Computed values

crystal; space group; theory; remark; result
Ag4Cu4Al8OTe15; P1; HSEsol; -; formation energy -0.55 eV/atom
PrP; Fm-3m; r2SCAN+rVV10; 4f moments left out; magnetic moment 0.00 μB/atom